With r2SCAN+rVV10, we obtain for Al2B2N3Sb (Amm2, No. 38) (at 8 GPa) a density of electronic states g(E) within roughly 0.2 eV on either side of the Fermi level of 0.154 states/eV per atom. With LDA, we obtain for SnWMoSe6 (P3m1, No. 156) (remark: doubtful: it includes the strain energy of another functional's geometry) a ΔH_f of -0.27 eV atom⁻¹.